Calculated properties

Crystal; Symmetry; Case; Functional; Remark; Result
AlRbCs2F6; #225; -; SevenNet-l3i5 (machine-learned potential); -; volume 19.5 Å^3/atom
CuNi3In4; Im-3m; -; r2SCAN+rVV10; -; D(E) averaged from about 0.2 eV below to about 0.2 eV above E_F 0.340 states/eV per atom
NbAgCo4; F-43m; -; HSEsol; doubtful; lowest optical phonon frequency at Γ (imaginary shown as negative) -302.4 cm⁻¹
In3Ru; #136; +1% biaxial strain in the (110) plane; PET-OMAD-S+D3(BJ) (machine-learned potential); -; lowest optical phonon frequency at Γ (imaginary shown as negative) 47.52 cm⁻¹